r2SCAN+rVV10 gives CaReBr6 (R-3) a distance to the next valence band of its spin of 0.06 eV. r2SCAN with spin–orbit coupling predicts that Rb4Au6S5 (P-62c) has a r2SCAN gap with the coupling of 1.77 eV. r2SCAN+rVV10 gives Cs4CeAc3Se8 (R-3m) an other spins edge below the valence band top of 1.46 eV and an other spins edge above the conduction band bottom of 0.12 eV. r2SCAN+rVV10 predicts that FrCeS2 (R-3m) has an electron density of states mass of 0.90 m_e, an effective density of conduction states at 300 K of 2.1e+19 per cm³, a distance to the next conduction band of its spin of 0.22 eV, a distance to the conduction bottom of the other spin of 0.12 eV, a hole mass of 38 m_e and a hole density of states mass of 21 m_e.